Calculated properties

| Formula | Symmetry | Case | Method | Remark | Formation energy with Fermi level in mid gap [eV] |
|---|---|---|---|---|---|
| barium hexafluoroplumbate(IV) | R-3 | Al atom occupying a Pb lattice site (AlPb), at the allowed chemical potentials that minimize its formation energy | r2SCAN with HSE06 band edges | further charges may be stable | 0.91 |
| Hf<sub>3</sub>SnO<sub>8</sub> | P2 | Sn antisite on the Hf site (SnHf), Wyckoff position 1c at (0.5, 0.5, 0), growth conditions giving the defect its lowest formation energy | r2SCAN with HSE06 band edges | further charges may be stable | -0.03 |
| Nb<sub>2</sub>OF<sub>8</sub> | P2/c | F interstitial (F<sub>i</sub>), at the allowed chemical potentials that minimize its formation energy | r2SCAN+rVV10 with HSE06 band edges | - | 1.52 |
| BiSnSbO<sub>6</sub> | P312 | Al atom occupying a Sn lattice site (AlSn), at the allowed chemical potentials that minimize its formation energy | r2SCAN with HSE06 band edges | further charges may be stable | 0.06 |